Within r²SCAN+rVV10, a Hf atom (bonded to 4 O, and to O of the surface) of intact adsorbed Hf(OMe)4 on a-Si2N2O carrying 1.7 NH2, 3.4 OH and 3.4 NH groups per square nanometre (at a coverage of 0.85/nm²) (remark: one small patch, and a learned potential made the glass; the surface is metastable, as it has a lower form) is found to have a shortest bond length Hf-O of 1.91 Å, a longest bond length Hf-O of 2.05 Å, a bond length Hf-O (to the surface) of 2.24 Å and a height above the adsorbate-free surface's top heavy atom of 0.9 Å. A surface Hf atom (bonded to 5 O and N, and to N of the adsorbate; 1.2 Å below the adsorbate-free surface's top heavy atom) beside intact adsorbed NH3 on aminated monoclinic HfO2(001), with 3.8 bridging NH2 and 3.8 bridging OH per nm² (coverage 0.95 per nm²) was studied in r²SCAN+rVV10 (remark: the surface is metastable, as it has a lower form), where its shortest bond length Hf-O equals 2.00 Å, its longest bond length Hf-O equals 2.24 Å, its bond length Hf-N equals 2.22 Å and its bond length Hf-N (to the adsorbate) equals 2.42 Å.